{"formula": "SrS (100) [Fm-3m]/SnO₂ (110) [P4₂/mnm], coincidence cell 2", "xc": "r2SCAN+rVV10 with HSE06 band edges", "barrier height for holes going from SrS to SnO₂ [eV]": 1.96, "barrier height for electrons going from SnO₂ to SrS [eV]": 2.52}
{"formula": "ZrSe₃ (001) [P2₁/m]/Bi₂O₂Se (103) [I4/mmm]", "xc": "r2SCAN+rVV10 with HSE06 band edges", "barrier height for holes going from ZrSe₃ to Bi₂O₂Se [eV]": -0.489, "barrier height for electrons going from Bi₂O₂Se to ZrSe₃ [eV]": -0.491}